the reaction Al(acac)* → Al* + acac* on Rh(100), acac: acetylacetonate / r²SCAN+rVV10//rev-vdW-DF2 (remark: the same calculation in rev-vdW-DF2 missed its lab check; DFT didn't follow the whole path) / energy barrier for the surface reaction from the adsorbed initial state: 1.28 eV
surface reaction AlClI$_{3}$* → AlClI$_{2}$* + I* over θ-CuAl$_{2}$(101) (Al/Cu termination) / RPBE//rev-vdW-DF2 / energy barrier for the surface reaction from the adsorbed initial state: 0.33 eV
the reaction SiH2I2* → SiH2I* + I* on Ni-terminated δ-Ni2Si(100) (axes b < a < c) precovered with 2.9 PF3 per nm², 1.05 nm² cell / rev-vdW-DF2 (remark: this method missed its lab check on clean surfaces' barriers; the layer rearranges into a higher form than its reference, and a lower one may exist; a pose with a barely broken bond is lower; an adsorbate has partly split; an adsorbed state may be short-lived; it may split as it lands) / energy barrier for the surface reaction from the adsorbed initial state: 0.32 eV
dissociation of adsorbed CH$_{3}$NH$_{2}$ into CH$_{2}$NH$_{2}$* and H* on Si-terminated Mo$_{5}$Si$_{3}$(110) / RPBE//rev-vdW-DF2 / energy barrier for the surface reaction from the adsorbed initial state: 1.10 eV / transition-state energy referenced to the vapor-phase reactant: 0.69 eV
bond cleavage in CH$_{3}$OH* to yield CH$_{2}$OH* and H* on Mo(321) with an acetylacetonate adlayer of 1.8 ligands nm⁻², 1.67 nm² cell, acac: acetylacetonate / r²SCAN+rVV10//rev-vdW-DF2 (remark: the same calculation in rev-vdW-DF2 missed its lab check on clean surfaces' barriers; the layer has a lower arrangement that the search missed) / energy barrier for the surface reaction from the adsorbed initial state: 0.74 eV / activation energy of the reverse reaction from the separately adsorbed products: 1.58 eV
reaction Al(CH3)(Cp)* → Al(Cp)* + CH3* on Al/Cu-terminated η2-CuAl(001) (axes b < c < a) / r²SCAN+rVV10//rev-vdW-DF2 (remark: the same calculation in rev-vdW-DF2 missed its lab check) / energy barrier for the surface reaction from the adsorbed initial state: 0.31 eV
the reaction O2* → 2 O* on Ir(111) precovered with 7.8 CO per nm², 1.03 nm² cell / rev-vdW-DF2 (remark: this method missed its lab check on clean surfaces' barriers) / energy barrier for the surface reaction from the adsorbed initial state: 0.15 eV / activation energy of the reverse reaction from the separately adsorbed products: 2.31 eV / change in transition-state energy from the clean surface, with both energies relative to the gas: 0.30 eV
surface reaction SiHCl$_{3}$(ads) → SiCl$_{3}$(ads) + H(ads) on Ni/Si-terminated NiSi(111) initially covered with 6.9 Cl adatoms per nm², lateral cell area: 1.16 nm² / rev-vdW-DF2 (remark: this method missed its lab check on clean surfaces' barriers; the barrier may be too high, as the path starts above the reactants' lowest state; the layer rearranges into a higher form than its reference, and a lower one may exist) / energy barrier for the surface reaction from the adsorbed initial state: 1.10 eV / transition-state energy referenced to the vapor-phase reactant: 0.72 eV
TiSi$_{2}$(131) surface step SiBr$_{2}$I(ad) → SiBr$_{2}$(ad) + I(ad) (Strukturbericht C54, Si/Ti-terminated, cell edges a < b < c) / rev-vdW-DF2 (remark: this method missed its lab check; a reactant or product has no intact minimum) / energy barrier for the surface reaction from the adsorbed initial state: 0.03 eV
Al–N(CH$_{3}$)$_{2}$ bond cleavage in Al(N(CH$_{3}$)$_{2}$)(Cp)*, giving Al(Cp)* and N(CH$_{3}$)$_{2}$*, on Al-terminated NiAl(100) / rev-vdW-DF2 (remark: this method missed its lab check; an adsorbate's ring lies on the surface, and has nearly left its metal) / energy barrier for the surface reaction from the adsorbed initial state: 1.08 eV
the reaction RuCl2(CO)3* → RuCl2(CO)2* + CO* on Ru/Si-terminated CsCl-type RuSi(110) precovered with 14.4 Si per nm², 0.97 nm² cell / r²SCAN+rVV10//rev-vdW-DF2 (remark: the same calculation in rev-vdW-DF2 missed its lab check on clean surfaces' barriers; the surface itself rearranges; the barrier may be too high, as the path starts above the reactants' lowest state; only an estimate, as no saddle converged) / energy barrier for the surface reaction from the adsorbed initial state: 0.76 eV
elementary step CH$_{3}$CH$_{2}$C* → CH$_{3}$CHC* + H* on D0₂₃-type ZrAl$_{3}$(110) with Al termination / RPBE//rev-vdW-DF2 / energy barrier for the surface reaction from the adsorbed initial state: 0.75 eV
dissociation of adsorbed BHOC(CH$_{3}$)(CHC(CH$_{3}$)(O)) into adsorbed BOC(CH$_{3}$)(CHC(CH$_{3}$)(O)) and an adsorbed H atom on the (111) surface of Pt / rev-vdW-DF2 (remark: this method missed its lab check; the saddle has no imaginary mode on a rigid slab) / energy barrier for the surface reaction from the adsorbed initial state: 0.07 eV
the reaction Al(CH3CH(CH2)CH3)2(EtCp)* → Al(CH3CH(CH2)CH3)(EtCp)* + CH3CH(CH2)CH3* on Al/Co-terminated CoAl(110) / rev-vdW-DF2 (remark: this method missed its lab check; the program warned about an electronic state; an adsorbate's ring lies on the surface, and has nearly left its metal) / energy barrier for the surface reaction from the adsorbed initial state: 0.24 eV
the reaction WOCl4* → WOCl3* + Cl* on Si-terminated tetragonal WSi2(112) precovered with 12.1 O per nm², 1.24 nm² cell / optB88-vdW//rev-vdW-DF2 (remark: the same calculation in rev-vdW-DF2 missed its lab check on clean surfaces' barriers; the surface itself rearranges; it may split as it lands; the barrier may be far too high, as the path may not begin at the reactant's lowest pose; the layer rearranges into a higher form than its reference, and a lower one may exist; may include a further rebuilding of the surface; a lower path, on which other bonds change too, may exist) / energy barrier for the surface reaction from the adsorbed initial state: 1.72 eV
scission of surface-bound CNH into surface-bound NH and a carbon adatom on the Al/Ru termination of RuAl(110) / r²SCAN+rVV10//rev-vdW-DF2 (remark: the same calculation in rev-vdW-DF2 missed its lab check; the slab's lower magnetic state isn't used) / energy barrier for the surface reaction from the adsorbed initial state: 0.99 eV
Si$_{2}$H$_{6}$* → 2 SiH$_{3}$* on I-precovered, Si-terminated Mo$_{3}$Si(110) (5.9 I nm⁻²), lateral cell area: 1.35 nm² / RPBE//rev-vdW-DF2 (remark: it may split as it lands; the layer rearranges into a higher form than its reference, and a lower one may exist; the reactant is unbound in this method, so this means little) / energy barrier for the surface reaction from the adsorbed initial state: 2.81 eV
surface reaction SiCl$_{4}$_ads → SiCl$_{3}$_ads + Cl_ads on single-crystal Ni(111) / optB88-vdW//rev-vdW-DF2 (remark: the same calculation in rev-vdW-DF2 missed its lab check) / energy barrier for the surface reaction from the adsorbed initial state: 0.41 eV / transition-state energy referenced to the vapor-phase reactant: -0.17 eV
the reaction SiH3CH3* → CH3* + SiH3* on Si-terminated IrSi(011) (axes b < a < c) precovered with 2.5 CH2CHCH2 per nm², 1.57 nm² cell / r²SCAN+rVV10//rev-vdW-DF2 (remark: the same calculation in rev-vdW-DF2 missed its lab check on clean surfaces' barriers) / energy barrier for the surface reaction from the adsorbed initial state: 2.00 eV / transition-state energy referenced to the vapor-phase reactant: 1.69 eV / change in transition-state energy from the clean surface, with both energies relative to the gas: 0.68 eV
RhCl(CO)$_{2}$* ⟶ Rh(CO)$_{2}$* + Cl* on a 20.2 nm⁻² Rh-precovered, Si-terminated RhSi(011) surface (MnP type, b < a < c), lateral cell area: 1.58 nm² / rev-vdW-DF2 (remark: this method missed its lab check on clean surfaces' barriers; the surface itself rearranges; an adsorbed state may be short-lived; it may split as it lands) / energy barrier for the surface reaction from the adsorbed initial state: 0.06 eV
CH$_{3}$CH$_{2}$OH* → CH$_{2}$CH$_{2}$OH* + H* on Ru(0001) precovered with 1.3 hfac nm⁻², 1.59 nm² cell, hfac: hexafluoroacetylacetonate / RPBE//rev-vdW-DF2 / energy barrier for the surface reaction from the adsorbed initial state: 0.97 eV / activation energy of the reverse reaction from the separately adsorbed products: 0.74 eV
reaction Pt(CH3)3(Cp)* → Pt(CH3)2(Cp)* + CH3* on Si-terminated PtSi(011) (axes b < a < c) precovered with 5.7 Cl per nm², lateral cell area: 1.58 nm² / r²SCAN+rVV10//rev-vdW-DF2 (remark: the same calculation in rev-vdW-DF2 missed its lab check on clean surfaces' barriers; the surface itself rearranges) / energy barrier for the surface reaction from the adsorbed initial state: 1.07 eV / transition-state energy referenced to the vapor-phase reactant: 0.58 eV
conversion of adsorbed Hf(NH)Cl$_{4}$ to adsorbed Hf(HCl)NCl$_{3}$ on the Hf/N-terminated HfN(100) surface / optB88-vdW//rev-vdW-DF2 (remark: the same calculation in rev-vdW-DF2 missed its lab check; a lower path, on which other bonds change too, may exist; only an estimate, as no saddle converged) / energy barrier for the surface reaction from the adsorbed initial state: 3.67 eV
Si$_{2}$Cl$_{6}$(ads) → SiCl$_{2}$SiCl$_{3}$(ads) + Cl(ads) on MoSi$_{2}$(112) (tetragonal, Si termination, F precoverage 12.1 nm⁻²), lateral cell area: 1.24 nm² / rev-vdW-DF2 (remark: this method missed its lab check on clean surfaces' barriers; the surface itself rearranges; the layer rearranges into a higher form than its reference, and a lower one may exist; may include a further rebuilding of the surface) / energy barrier for the surface reaction from the adsorbed initial state: 4.66 eV / transition-state energy referenced to the vapor-phase reactant: 4.09 eV